Computed values

compound	theory	remark	log10(kf/s⁻¹) at 200 °C	log10(kf/s⁻¹) at 300 °C	log10(kf/s⁻¹) at 400 °C	log10 of the backward rate constant in site⁻¹ s⁻¹ at 300 °C and unit coverages
surface reaction CHC_ads → CH_ads + C_ads over Ru(10-15)	harmonic transition-state theory on RPBE//rev-vdW-DF2	-	-0.9	1.5	3.2	3.0
fluorine loss from adsorbed SiClF2 (SiClF2* → SiClF* + F*) on the Si/Ti-terminated C54-TiSi2(131) slab with bulk axes a < b < c	harmonic transition-state theory on r²SCAN+rVV10//rev-vdW-DF2	the same calculation in rev-vdW-DF2 missed its lab check on barriers	7.0	8.0	8.6	4.0